First-principles data

Calculations on a free-standing [0001] NW (diameter 1.34 nm) of TaN (space group P$\bar{6}$m2) (modeled as a periodic Ta$_{19}$N$_{19}$ cell of 38 atoms) with RPBE on rescaled r²SCAN geometries (remark: not checked against measurements) yield an excess energy with respect to bulk at 0 K of 0.552 eV/atom and an energy relative to bulk, normalised to the nominal surface area (T = 0 K) of 2.71 J m-2. With r²SCAN+rVV10, we obtain for the reaction Zn-O + H2 → Zn-H + H-O of one molecule with one Zn-O bond in amorphous phase of Zn$_{2}$SiO$_{4}$ (at one 2.01 Å bond picked for a low product, with the attacked Zn bonded to 5 O, and the leaving O to 1 Si and 2 Zn at angles of 95° and 140° to the bond, with the molecule beside it, before it reacts) (remark: a learned potential made the glass) a q$_{Bader}$(attacked Zn) of 1.39 e, a q$_{Bader}$(leaving O) of -1.49 e, a Bader charge of the molecule's attacking hydrogen of 0.05 e and a Bader charge of the transferred hydrogen of -0.05 e. With r²SCAN ΔSCF, we obtain for a vacancy–hydrogen defect pair (V$_{\mathrm{Zr}}$–H$_{\mathrm{i}}$) in ZrSiO$_{4}$ (space group I4$_{1}$/amd) (charge -1, atom: O with 1 H at 0.98 Å, 1 Si at 1.64 Å and 1 Zr at 2.31 Å, 1.0 Å from the defect) (remark: such values missed their lab check) an O 1s core-electron binding energy shift (ΔCEBE) relative to the pristine lattice of 1.34 eV, an initial-state O 1s binding-energy shift with respect to the pristine crystal of 0.63 eV and a final-state relaxation contribution to the O 1s BE shift from the perfect-lattice value of 0.71 eV. Calculations on the elementary step RuO$_{4}$* → RuO$_{3}$* + O* at the Al/Ru-terminated (110) surface of RuAl with harmonic transition-state theory on r²SCAN+rVV10//rev-vdW-DF2 (remark: the same calculation in rev-vdW-DF2 missed its lab check on barriers; the energy of spin polarization is rev-vdW-DF2's; it probably has a faster way to split; the slab's lower magnetic state isn't used; further bonds break past the saddle) yield a log10 k$_{fwd}$ (s⁻¹) at 200 °C of 9.9, a log10 k$_{fwd}$ (s⁻¹) at 300 °C of 10.6, a log10 k$_{fwd}$ (s⁻¹) at 400 °C of 11.0, a log10 of the reverse rate constant in s⁻¹ at 300 °C, per site at unit coverages of 8.5 and a log10 of the reactive uptake coefficient per gas-surface collision at T = 300 °C of 0.0. Calculations on the etch reaction CuCl2(s) + CH3COOH(g) → CuCl(CH3COO)(g) + HCl(g) of CuCl$_{2}$ bulk phase (space group C2/m) with r²SCAN+rVV10 yield an overall reaction energy per atom removed of 1.95 eV. With r²SCAN+rVV10, we obtain for a single Fe atom on unsupported monolayer hexagonal BN with a six-atom ring hole passivated by 6 H, one per rim atom (saddle-point geometry for through-sheet diffusion) an absolute out-of-plane displacement from the sheet mid-plane of 0.38 Å and a Bader effective charge of Fe, positive for electron loss of 0.46 e. With r²SCAN ΔSCF on r²SCAN+rVV10 geometries, we obtain for a surface Ti atom (bonded to 5 O, and to O of the adsorbate; 2.6 Å below the adsorbate-free surface's top heavy atom) beside reacted MoO2Cl2 (turned into Cl2FMoO2 (with F from the slab, on F and Ti)) on F-covered anatase TiO$_{2}$(101) surface with 5.2 nm⁻² terminal and 5.2 nm⁻² bridging F (coverage 0.86 × 10¹⁴ cm⁻²) (remark: its lab check passed, but had no case like this; its calibration, in a metal, may not carry over; other products may be lower; functionals disagree widely; less sure for a transition metal in a compound) an E$_{B}$(Ti 2p3/2) (adsorbate-free surface E$_{vac}$ = 0, calibrated to one experimental line) of 465.26 eV. With PBEsol ΔSCF on r²SCAN+rVV10 geometries, we obtain for a C atom (in C4H10N; bonded to 2 H, N and C; one of 2 alike) of reacted SiH2(NEt2)2 (split into C4H12NSi (on O) and C4H10N (on Si)) on amorphous SiO$_{2}$ after drying, with 1.4 free OH/nm² and exposed, strained Si centers (coverage 0.69 × 10¹⁴ cm⁻²) (remark: not checked against measurements; one small patch, and a learned potential made the glass; the surface is metastable, as it has a lower form; other products may be lower) a ΔE$_{B}$(C 1s) relative to gas-phase bis(diethylamino)silane (C bonded to 2 H, N and C) of 0.02 eV. Calculations on vanadium replacing silicon in NiSi$_{2}$ (space group Fm$\bar{3}$m) (rich limits from the elemental reference phases or the onset of spontaneous vacancy formation, neglecting secondary compound phases) with optB86b-vdW on r²SCAN geometries (remark: not checked against measurements) yield a defect formation energy of dissolved V, Ni-rich chemical potentials, bulk V reference of -0.14 eV and a defect formation energy of dissolved V, Si-rich chemical potentials, bulk V reference of 0.35 eV. Calculations on gaseous SnCl3(OCH2CF3) (name: trichloro(2,2,2-trifluoroethoxo)tin) with binary-encounter-Bethe (BEB) theory on G0W0 levels//ωB97X-D3(BJ) (remark: this method missed its lab check) yield a maximum total electron-impact ionization cross section of 21.3 Å². With HSE06-D3(BJ)//r²SCAN+rVV10, we obtain for the etch step (*Ge)2(*SiCl)GeCl → the surface without it + GeCl2(g) (GeCl2 leaving, with its neighbour's Cl; once the site has reacted with 1 Cl2) on bare Si$_{0.5}$Ge$_{0.5}$(100) surface, buckled-dimer p(2×2) phase (A$_{cell}$ = 1.22 nm²) (remark: r2SCAN+rVV10 missed its lab check on desorption; for the first to leave a perfect terrace; one random arrangement of the alloy) an energy change on reaction to the separated products of 5.08 eV. With optB86b-vdW on r²SCAN geometries, we obtain for rhodium impurity atoms dissolved in MoN (space group Pnma) (rich limits from the elemental reference phases or the onset of spontaneous vacancy formation, neglecting secondary compound phases) (remark: not checked against measurements; the perfect host can distort, which makes this less sure; this route is in doubt) an activation energy for interstitial diffusion at equilibrium under Mo-rich conditions, referenced to the most stable site of 6.75 eV and an activation energy for interstitial diffusion at equilibrium under N-rich conditions, referenced to the most stable site of 7.82 eV. With r²SCAN, we obtain for a Zn atom (neighbours O at 1.91, 1.98, 2.01 and 2.04 Å; nearest metal Ga at 2.87 Å; 2.41 Å from the defect) at interstitial H (charge +1; as a hydroxyl; nearest metals Zn at 2.4 Å, Zn at 2.4 Å, Zn at 2.5 Å, In at 2.8 Å and Ga at 2.8 Å) in non-crystalline In–Ga–Zn oxide with [In]:[Ga]:[Zn] = 1:3:6 (remark: such values missed their lab check; a learned potential made the glass; includes a lasting rearrangement of the glass) a ⁶⁷Zn quadrupole coupling constant (C_Q) of -20.9 MHz and an EFG tensor asymmetry of 0.71. Calculations on vacancy-mediated indium diffusion in NbSi$_{2}$ (space group P6$_{2}$22) (Si-site substitutional–vacancy pair, vacancy also on the Si site) with RPBE on r²SCAN geometries (remark: the same calculation in r2SCAN missed its lab check) yield an activation energy for diffusion with a frozen-in vacancy concentration of 0.63 eV. With LC-ωPBE-D3(BJ)/SMD//B3LYP-D4, we obtain for the aqueous cleavage of the Si-Ge bond of SiH2(GeH3)-GeH3 (a cluster model of SiGe) by F⁻ (1 further explicit water, etchant at 1 mol/L, associative path) (remark: this method missed its lab check; with so few waters the separated reactants lie too high, so the etchant seems too reactive) a Gibbs free energy of association of the separated reactants into the reactant complex at 25 °C of 28.7 kJ/mol, a first transition-state free energy referenced to the reactants at infinite separation (silicon–fluorine bond formation, 25 °C) of 36.7 kJ/mol, a Gibbs free energy of the first intermediate (adduct) relative to the separated reactants at 25 °C of 19.3 kJ/mol, a second-intermediate free energy referenced to the free reactants (bond broken, entering group bonded to the centre, 25 °C) of 50.8 kJ/mol, a Gibbs free energy change ΔG from the free reactants to the 3rd intermediate (bond broken, central atom bearing a new group) at 25 °C of 54.2 kJ/mol and a ΔG$_{TS4}$ relative to the sum of the isolated reactants (H transfer, T = 25 °C) of 59.3 kJ/mol. Calculations on the reaction As (adatom) + P (top layer) → As (top layer) + P (adatom) (incorporation of an adatom) on clean (110)-oriented GaP surface (A$_{cell}$ = 1.25 nm²) with r²SCAN+rVV10 (remark: not checked against measurements) yield a ΔE$_{inc}$, negative for favorable incorporation of 0.14 eV.